When Cr2MnFe (space group P4/mmm, #123) is calculated with PBE (remark: doubtful), the volume is 11.3 Å³/atom.
When ScCuMn3O8 (space group P63mc) is calculated with PBE+U, the net magnetic moment is 0.69 μB/atom.
We ran PBEsol on KBiHf2O6 (space group Amm2, #38) ((100) plane strained biaxially by +1.5%) (remark: doubtful) and found that its energy relative to the unstrained cell is 4.992 meV/atom.
When NbMoN2 (space group P3m1, #156) (under 4 GPa pressure) is calculated with MACE-MPA-0 (machine-learned potential), the volume is 12.3 Å³/atom.
We ran HSE06@PBE on YAlO3 (space group R32) (+2% biaxial strain in the (0001) plane) and found that its computed band gap is 5.57 eV.
We ran LAK on ReMoO6 (space group P4/mmm, #123) and found that its density of states within about 0.2 eV of the Fermi level is 0.163 states/eV per atom.
When Cd2AsCl (space group P3m1, #156) (under 1.5 GPa pressure) is calculated with PBEsol, the change in volume is -4.954 %.
We ran PBE on Li2MnF6 (space group P-3m1) (+2% biaxial strain in the (0001) plane) and found that its largest spin moment on one atom is 2.868 μB.
When Mg2TiSn3O10 (space group Cm, #8) ((001) plane strained biaxially by +2.25%) is calculated with LDA, the lattice constant a is 10.36 Å, the lattice constant b is 3.953 Å, the lattice constant c is 9.952 Å, the density is 4.994 g/cm³, the mean distance to the nearest neighbour is 1.988 Å and the shortest distance from O to its first shell of neighbours is 1.851 Å.
We ran PBEsol on alpha-elemental boron (+1.5% uniaxial deformation along [1-100]) and found that its lowest optical phonon at the zone centre (negative if imaginary) is 488.1 cm⁻¹.
When Ti2CO2 (space group I-4m2, #119) (+1% uniaxial deformation along [100]) is calculated with PBEsol, the lowest optical phonon at the zone centre (negative if imaginary) is 162.9 cm⁻¹.
When Al3B5N4P4 (space group Cm, #8) is calculated with PBE+D3(BJ), the shortest distance from Al to its first shell of neighbours is 1.888 Å and the longest distance from Al to its first shell of neighbours is 2.391 Å.